| Formula | Space group | System | Theory | Remark | Result | measured |
|---|---|---|---|---|---|---|
| Sc2V2GeSi | P4mm | - | GGA-PBEsol | - | net magnetization 0.10 Bohr magnetons per atom | - |
| ZnSnO2 | P4/nmm | - | MACE-MPA-0+D3(BJ) (machine-learned potential) | without LO-TO splitting | highest Γ-point phonon frequency 531 cm^-1 | - |
| Be3ZnO3Se | Pm | - | AM05 | - | calculated band gap 0.68 eV | - |
| rhenium tungsten titanium telluride (Re2WTiTe8) | Pm | under an applied pressure of 1 GPa | PBE+D3(BJ) | - | longest W bond length in the first coordination shell 2.888 Å; relative change in volume ΔV/V_0 -1.926 % | - |
| 4H-Ge | - | under an applied pressure of 8 GPa | GGA-PBE | doubtful: the gap is so narrow that the bands may be crossed or inverted | calculated band gap 0.13 eV | - |
| intermetallic WPb2 | P6222 | +1% biaxial strain parallel to (0001) | PET-MAD-S 1.6 (machine-learned potential) | - | strain energy E_s 2.112 meV/atom; mean biaxial stress (tension positive) 1.479 GPa | - |
| Ba3B2As4 | P212121 | - | PBE0@PBE | - | calculated E_g (direct) 2.683 eV | - |
| Cd2SeTe | P-4m2 | - | GGA-PBEsol | - | calculated band gap 0.42 eV | - |
| intermetallic Ag2AuSn | P3m1 | biaxially strained by +1.5% in the (0001) plane, cell otherwise fixed | DFT-LDA | - | average Fermi velocity 10.70 10⁵ m/s | - |
| molybdenum platinum selenide (MoPtSe4) | P-6m2 | - | DFT-LDA | - | ΔE_f -0.30 eV atom⁻¹ | - |
| Al4TeSeS2 | R3m | - | SevenNet-0+D3(BJ) (machine-learned potential) | - | elastic constant C44 7.03 GPa; ν_VRH 0.287 | - |
| lead hafnium niobium oxide (Pb2HfNbO6) | P4/mmm | - | optB88-vdW | - | mean atomic volume 13.9 A^3/atom | - |
| lead zirconium titanium oxide (Pb2ZrTiO6) | P4mm | - | GGA-PBEsol | without LO-TO splitting | highest Γ-point phonon frequency 763 cm^-1 | - |
| wurtzite AlAs | P63mc | +3% biaxial strain parallel to (0001) | GW (G₀W₀@PBE) | - | calculated band gap 1.76 eV | unstrained AlAs (F-43m): band gap = 2.17 eV (300 K) |
| strontium lutetium niobium oxide (Sr2LuNbO6) | P4/mmm | - | GGA-PBE | - | calculated band gap 0.00 eV | - |
| magnesium zinc oxide (MgZnO2) | Cm | - | GGA-PBE | - | calculated band gap 1.80 eV | Mg0.5Zn0.5O (alloy): band gap = 4.5 eV (film, metastable solid solution) |
| magnesium zinc oxide (Mg2ZnO3) | P-3m1 | [0001] axis strained uniaxially by -3.6% | GGA-PBE | - | average Poisson strain 0.803 % | - |
| magnesium cadmium selenide (MgCd2Se3) | P21 | - | GGA-PBEsol | doubtful: it relaxed to a cell whose proportions differ from the given one's by over 8% | mean atomic volume 27.5 A^3/atom | - |
| Mn2NH | R-3m | - | GGA-PBE | - | density 6.798 g/cm^3; average distance from each atom to its closest neighbor 1.966 Å; lattice parameter a 2.779 Å; unit cell dimension c 13.69 Å; ⟨d_NN⟩ (H site, 6-fold coordination) 1.974 Å | - |
| gallium aluminum phosphide (GaAlP2) | R3m | - | GGA-PBE | without LO-TO splitting | highest Γ-point phonon frequency 426 cm^-1 | - |
| TiTaC2 | P63mc | - | GGA-PBEsol | - | mean atomic volume 12.0 A^3/atom | - |
| manganese tungsten boride (MnWB2) | Amm2 | - | r2SCAN+rVV10 | doubtful: it includes the strain energy of another functional's geometry | ΔE_f -0.44 eV atom⁻¹ | - |
| Sn3SiC4 | P-43m | - | MS2 | - | reciprocal of the direction-averaged inverse hole effective mass 0.502 m_0 | - |
| intermetallic PtCu | P-6m2 | - | GGA-PBEsol | - | mean atomic volume 13.4 A^3/atom | - |